DFT results

- initially bare monoclinic HfO2(-111), after adding 10.7 HF per nm², one impact of a neutral 25 eV Ar atom, 0 K slab, normal-incidence trajectory whose line lies 1.26 Å from H 0.3 Å under the top and 1.79 Å from F 0.2 Å under the top: r²SCAN molecular dynamics (remark: not checked against measurements; the total energy wasn't well conserved; one trajectory, not a mean) kinetic energy of the scattered Ar 3.08 eV, final-to-initial energy ratio of scattered Ar 12.3 %, kinetic energy of the H2O ejected from the front 0.38 eV, rotational and vibrational kinetic energy of the H2O ejected from the front (as it comes clear) 0.17 eV, kinetic energy of the HF ejected from the front 0.74 eV, rotational and vibrational kinetic energy of the HF ejected from the front (as it comes clear) 0.13 eV
- bare TiN(100), one impact of a neutral 35 eV Ar atom, incident along the normal, aimed at a point 0.1 Å from the middle of the widest gap between the top atoms, on a line that passes 1.40 Å from N at the top and 1.58 Å from N at the top, slab at 0 K: RPBE molecular dynamics (remark: not checked against measurements; one trajectory, not a mean) kinetic energy of the scattered Ar 6.92 eV, final-to-initial energy ratio of scattered Ar 19.8 %
- bare Mo(110) slab, one impact of a neutral 25 eV Ar atom, launched straight down at a 0 K slab, toward a spot 0.1 Å from the highest Mo atom, on a line 0.10 Å from a top Mo and 1.47 Å from another Mo 2.1 Å below the top: r²SCAN molecular dynamics (remark: one trajectory, not a mean) kinetic energy of the scattered Ar 6.56 eV, final-to-initial energy ratio of scattered Ar 26.2 %, angle between the outgoing direction of the reflected Ar and the surface normal 11 degrees, change in flight direction of the Ar projectile on reflection 169 degrees
- free h-BN monolayer in vacuum, one impact of a neutral 15 eV Ar atom, incident along the normal, aimed at a point 0.1 Å from the highest B atom, on a line that passes 0.10 Å from B at the top and 1.38 Å from N at the top, slab at 0 K: r²SCAN molecular dynamics (remark: not checked against measurements; one trajectory, not a mean) kinetic energy of the scattered Ar 0.87 eV, final-to-initial energy ratio of scattered Ar 5.8 %, angle between the outgoing direction of the reflected Ar and the surface normal 1 degrees, change in flight direction of the Ar projectile on reflection 179 degrees
- OH/Si(111) at full coverage, one OH per surface Si atom, one impact of a neutral 25 eV Ar atom, normal incidence, aimed 0.1 Å from the highest Si atom, on a line passing 0.70 Å from H 2.1 Å above the top and 0.18 Å from O 1.7 Å above the top, slab at 0 K: r²SCAN molecular dynamics (remark: not checked against measurements; one trajectory, not a mean) kinetic energy of the scattered Ar 0.44 eV, final-to-initial energy ratio of scattered Ar 1.7 %, angle between the outgoing direction of the reflected Ar and the surface normal 26 degrees, change in flight direction of the Ar projectile on reflection 154 degrees
- rearranged form of amorphous Al2O3 with F, one impact of a neutral 35 eV Ar atom, incident along the normal, aimed at a point 0.1 Å from the highest Al atom, on a line that passes 0.84 Å from F 1.3 Å above the top and 0.10 Å from Al at the top, slab at 0 K: r²SCAN molecular dynamics (remark: not checked against measurements; one trajectory, not a mean; a learned potential made the glass) kinetic energy of the scattered Ar 1.36 eV, final-to-initial energy ratio of scattered Ar 3.9 %, angle between the outgoing direction of the reflected Ar and the surface normal 43 degrees, change in flight direction of the Ar projectile on reflection 137 degrees